orthorhombic La3Au (#62)
functional: r²SCAN
La 5d partial density of states at the Fermi level per eV per La atom: 0.91
La 4f partial density of states at the Fermi level per eV per La atom: 0.10
Au 5d partial density of states at the Fermi level per eV per Au atom: 0.057